{"formula": "melt-quenched amorphous InGaZnO4 (quench rate 3 K/ps)", "case": "In atom (neighbours O at 2.16, 2.19, 2.20, 2.21 and 2.24 Å; H at 1.89 Å; nearest metal Ga at 3.09 Å; 1.89 Å from the defect) at interstitial H (charge -1; as H on metal; nearest metals In at 1.9 Å, In at 2.0 Å, Ga at 2.7 Å, Ga at 2.8 Å and Zn at 3.0 Å)", "xc": "LAK on r²SCAN geometries", "remark": "such values missed their lab check, which had only other elements; a learned potential made the glass; usually not the lowest form at this charge", "quadrupole coupling C_Q of ¹¹⁵In [MHz]": -193, "field-gradient asymmetry η": 0.56}